Calculated properties

| Compound | Space group | Case | Method | Remark | Result |
|---|---|---|---|---|---|
| splitting of surface-bound WOF4 into adsorbed WOF3 and one fluorine adatom on the silicon-terminated (112) face of tetragonal WSi2 precovered with 12.1 oxygen atoms per square nanometer | - | 1.24 nm² surface supercell | rev-vdW-DF2 | this method missed its lab check on clean surfaces' barriers; the barrier may be too high, as the path starts above the reactants' lowest state; the surface itself rearranges; the layer rearranges into a higher form than its reference, and a lower one may exist; may include a further rebuilding of the surface; DFT didn't follow the whole path; an earlier saddle may be higher; the clean surface's value is doubtful | energy of the transition state less that on the clean surface, both relative to the gas 0.99 eV |
| the reaction OH* → H* + O* on Rh(111) precovered with 9.9 O per nm² | - | 1.01 nm² cell | r²SCAN+rVV10//rev-vdW-DF2 | not checked against measurements; the layer rearranges into a higher form than its reference, and a lower one may exist; the search may have missed a lower arrangement of the layer; the slab's lower magnetic state isn't used | reaction energy (each species adsorbed separately) 0.48 eV |
| fluorinated rutile SnO2(110), with 9.3 F per nm² | - | ligand transfer F* + Hacac → acac* + HF, which hands acac to a top Sn atom (originally bonded to 5 O and 1 F), 1.29 nm² cell | HSE06-D3(BJ)//r²SCAN+rVV10 | not checked against measurements; its electronic state is in doubt; sensitive to the slab's thickness | adsorption energy before reaction (negative if bound) -0.68 eV |
| amorphous Ga-Zn oxide (Ga:Zn = 1:2) | - | O atom (bonded to 4 Zn; 3.81 Å from the defect) at an O vacancy (charge +2; the missing O was bonded to 1 Ga and 2 Zn; nearest metals Zn at 2.4 Å, Ga at 2.4 Å, Zn at 3.0 Å, Zn at 3.2 Å and Zn at 3.5 Å) | DFT (r2SCAN) | not checked against measurements; a learned potential made the glass; without the cell's charged background, about 0.2 eV higher per unit of positive charge; with the core hole its sign may differ | initial-state O 1s binding-energy shift (relative to its element's mean in the defect-free film) -0.26 eV; initial-state O 1s binding-energy shift (relative to the same atom without the defect) 0.17 eV |
| CH3CH2I(ads) → CH3CHI(ads) + H(ads) on acetylacetonate-covered Mo(110) (2.3 ligands/nm²) | - | 1.75 nm² cell, acac: acetylacetonate | RPBE//rev-vdW-DF2 | the layer has a lower arrangement that the search missed; the clean surface's value is doubtful; the clean surface's cell may differ in width | energy of the transition state less that on the clean surface, both relative to the gas 1.60 eV |
| Co(CO)3(NO) adsorbed on Co/Si-terminated CoSi(100) precovered with 3.4 CO per nm² | - | 1.17 nm² cell | rev-vdW-DF2 | an adsorbed state may be short-lived; it may split as it lands | longest C-O bond length within the adsorbate 1.17 Å; Co-N bond length within the adsorbate 1.82 Å; N-O bond length within the adsorbate 1.34 Å |
| anatase titania | I4_1/amd, no. 141 | N–Y defect pair (N_O–Y_Ti), charge +1, spin 1/2, about Cs symmetry, nucleus: O with 3 Ti at 1.91 to 1.99 Å, 2.7 Å from the atom with the most spin, mean of 2 alike | hybrid DFT (HSE06) | - | principal ¹⁷O hyperfine value (smallest in size) -1.77 MHz; principal ¹⁷O hyperfine value (middle in size) -2.29 MHz; principal ¹⁷O hyperfine value (largest in size) -10.4 MHz; core-polarization part of the isotropic ¹⁷O hyperfine coupling 2.09 MHz |
| gas-phase protonolysis WO2Cl2 + CH3C(O)OH → WO2(CH3C(O)O)Cl + HCl | - | - | transition-state theory with Eckart tunneling on CCSD(T)//ωB97X-D3(BJ) | the same calculation in ωB97M-V missed its lab check on rates; a lower saddle may exist; its basis overbinds saddles with such heavy atoms, so the barrier is probably too low | log10 of the rate constant in cm³ molecule⁻¹ s⁻¹ (100 °C, high-pressure limit) -18.1; log10 of the rate constant in cm³ molecule⁻¹ s⁻¹ (200 °C, high-pressure limit) -17.4; log10 of the rate constant in cm³ molecule⁻¹ s⁻¹ (300 °C, high-pressure limit) -17.0; log10 of the rate constant in cm³ molecule⁻¹ s⁻¹ (400 °C, high-pressure limit) -16.6 |